Computed values

According to LDA, a (100) slab of CsPbBr₃ (Cmcm, no. 63) (6.7 Å thin film) (remark: doubtful: it includes the strain energy of another functional's geometry) has a surface energy γ of 0.29 J/m^2.

According to r²SCAN+SOC, a (110) slab of TiW₄ (I4/m, no. 87) (10.0 Å thin film) has a surface energy γ of 4.02 J/m^2.

According to HSE06, a (010) slab of Ca₆AgGa₅ (Cmmm, no. 65) (23.0 Å thin film) (remark: doubtful: it includes the strain energy of another functional's geometry) has a surface energy γ of 0.73 J/m^2.

At the r²SCAN+SOC level, a (110) slab of Sc₅PdGa₄ (P4/mmm, no. 123) (9.4 Å thin film) shows a surface energy γ of 1.29 J/m^2.

According to r²SCAN+rVV10, a (112̄0) slab of Ir₃Pt (R3̄m, no. 166) (4.1 Å thin film) (remark: doubtful: it includes the strain energy of another functional's geometry) has a surface energy γ of 3.26 J/m^2.

According to PBEsol, a (101) slab of V₈Cr (I4/mmm, no. 139) (11.1 Å thin film) has a surface energy γ of 2.96 J/m^2.

At the r2SCAN level, a (112̄0) slab of CaIrGaAl (R3m, no. 160) (12.8 Å thin film) shows a surface energy γ of 1.32 J/m^2.

At the PBEsol level, the (110) surface of ScNiCu (I4mm) (4.5 Å film) shows a surface energy γ of 1.30 J/m^2.

At the r²SCAN+SOC level, the (100) surface of Pt4Au (I4/m) (9.4 Å film) (remark: doubtful: it includes the strain energy of another functional's geometry) shows a surface energy γ of 1.88 J/m^2.

At the r²SCAN+SOC level, a (101̄0) slab of Rh₂In₂Sn (P3̄m1, no. 164) (7.7 Å thin film) (remark: doubtful: it includes the strain energy of another functional's geometry) shows a surface energy γ of 1.36 J/m^2.

At the PBEsol level, a (110) slab of Sc₂PdAg (P4/mmm, no. 123) (14.1 Å thin film) shows a surface energy γ of 1.26 J/m^2.

According to r²SCAN+D4, a (001) slab of GaAlP₂ (P2₁/m, no. 11) (12.9 Å thin film) has a surface energy γ of 0.53 J/m^2.

At the PBEsol level, a (110) slab of WTiO₄ (I4₁md, no. 109) (4.7 Å thin film) shows a surface energy γ of 1.21 J/m^2.

According to r2SCAN, a (010) slab of Sc₆Ge₂PTe₃ (C2/m, no. 12) (17.7 Å thin film) has a surface energy γ of 1.26 J/m^2.

At the HSEsol level, a (112̄0) slab of Nb₄InC₂Se (P6̄m2, no. 187) (8.1 Å thin film) (remark: doubtful: it includes the strain energy of another functional's geometry) shows a surface energy γ of 2.33 J/m^2.

At the PBEsol level, a (100) slab of CaRh₂Al₂ (P4/nmm, no. 129) (6.4 Å thin film) shows a surface energy γ of 1.55 J/m^2.